Calculated properties

Formula, Method, Remark, Cahill-Pohl minimum thermal conductivity at 300 K [W/(m K)], Cahill-Pohl minimum thermal conductivity at high temperature [W/(m K)], Longitudinal speed of sound [km/s], Transverse speed of sound [km/s]
glassy 50ZrO₂–50TeO₂ (mol%), r2SCAN+rVV10, a learned potential made the glass, 0.75, 0.80, 4.06, 2.30
glassy C₈₉H₁₁ (ρ = 3.221 g/cm³), r2SCAN+rVV10, a learned potential made the glass; the glass is under strong stress, 1.8, 6.6, 16.5, 10.5
amorphous Al70Hf30 oxynitride with 32% N, r2SCAN+rVV10, a learned potential made the glass, 1.2, 1.5, 6.42, 3.45
glassy 75.6ZnO–20.7HfO₂–3.6Ga₂O₃ (mol%), r2SCAN+rVV10, a learned potential made the glass, 0.88, 0.98, 4.78, 2.38
amorphous In46Al35Sn11Zn8 oxide, r2SCAN+rVV10, a learned potential made the glass, 1.0, 1.1, 5.42, 2.76
amorphous Ti85Sc10Zr5 oxide, r2SCAN+rVV10, a learned potential made the glass, 1.2, 1.4, 6.49, 3.31
amorphous Sb39Se28S19Te14, r2SCAN+rVV10, a learned potential made the glass; its conductivities tend to be high, 0.27, 0.28, 2.36, 1.26
glassy 51.5Al₂O₃–48.5HfO₂ (mol%), r2SCAN+rVV10, a learned potential made the glass, 1.2, 1.4, 6.11, 3.28
glassy 73Al₂O₃–27Nb₂O₅ (mol%), r2SCAN+rVV10, a learned potential made the glass, 1.3, 1.6, 6.79, 3.76
glassy 75.7ZrO₂–10.7Lu₂O₃–7.7La₂O₃–5.9HfO₂ (mol%), r2SCAN+rVV10, a learned potential made the glass, 0.91, 1.0, 5.06, 2.64
glassy SiO₁.₁₀₆N₀.₅₉₆, r2SCAN+rVV10, a learned potential made the glass, 1.3, 1.7, 7.62, 4.48
glassy 50.5Al₂O₃–29.7Lu₂O₃–19.8TiO₂ (mol%), r2SCAN+rVV10, a learned potential made the glass, 1.1, 1.2, 5.60, 2.98
amorphous La88Si12 oxide, r2SCAN+rVV10, a learned potential made the glass, 0.70, 0.76, 4.40, 2.20
glassy Si₀.₈₁La₀.₁₄Al₀.₀₅O₀.₆₅₅N₀.₈₃₃, r2SCAN+rVV10, a learned potential made the glass, 1.3, 1.6, 7.27, 4.08
amorphous Hf63Zr37 oxide, r2SCAN+rVV10, a learned potential made the glass, 0.98, 1.1, 5.24, 2.70
amorphous Ti71Pb20Nb9 oxide, r2SCAN+rVV10, a learned potential made the glass, 0.91, 1.0, 4.85, 2.52
glassy 77SiO₂–23CaO (mol%), r2SCAN+rVV10, a learned potential made the glass, 1.0, 1.2, 5.54, 3.29
amorphous Zr57Mg43 oxide, r2SCAN+rVV10, a learned potential made the glass, 1.1, 1.3, 6.17, 3.27
amorphous Si58C19H16O7 at 2.457 g/cm³, r2SCAN+rVV10, a learned potential made the glass, 1.3, 1.8, 8.17, 4.85
glassy Hf₀.₅₄Zr₀.₄₆O₀.₈N₀.₈, r2SCAN+rVV10, a learned potential made the glass, 0.97, 1.1, 5.34, 2.77
amorphous Al70Hf23Nb7 oxide, r2SCAN+rVV10, a learned potential made the glass, 1.2, 1.5, 6.32, 3.41
glassy Si₆₄N₂₁H₈O₇ (ρ = 2.140 g/cm³), r2SCAN+rVV10, a learned potential made the glass, 1.1, 1.3, 7.10, 4.31
glassy Ge₅₀Sb₁₀Sn₅Te₃₅, r2SCAN+rVV10, a learned potential made the glass; its conductivities tend to be high, 0.35, 0.36, 2.92, 1.63
glassy 48.1Al₂O₃–28.1TiO₂–23.7HfO₂ (mol%), r2SCAN+rVV10, a learned potential made the glass, 1.3, 1.6, 6.60, 3.62
glassy As₂₉Te₅₆Se₁₅, r2SCAN+rVV10, a learned potential made the glass; its conductivities tend to be high, 0.24, 0.24, 2.16, 1.17
glassy As₅Se₈₆Te₉, r2SCAN+rVV10, a learned potential made the glass; its conductivities tend to be high, 0.23, 0.23, 1.98, 1.05
glassy Ge₃₅Sn₁₂S₅₃, r2SCAN+rVV10, a learned potential made the glass; its conductivities tend to be high, 0.43, 0.44, 3.17, 1.76
glassy Si₀.₉₄Zr₀.₀₆O₀.₀₉₆N₁.₂₇, r2SCAN+rVV10, a learned potential made the glass, 1.6, 2.3, 9.73, 5.58
glassy 46.2Ta₂O₅–24.8Al₂O₃–29.1TiO₂ (mol%), r2SCAN+rVV10, a learned potential made the glass, 0.92, 1.0, 4.73, 2.66
glassy 32.5In₂O₃–24.8Al₂O₃–29.1SnO₂–13.7Ga₂O₃ (mol%), r2SCAN+rVV10, a learned potential made the glass, 1.1, 1.2, 5.73, 2.94
amorphous In62Sn38 oxide, r2SCAN+rVV10, a learned potential made the glass, 0.93, 1.0, 5.15, 2.60
glassy 66.7Al₂O₃–23.3MgO–10ZrO₂ (mol%), r2SCAN+rVV10, a learned potential made the glass, 1.4, 1.8, 7.52, 4.10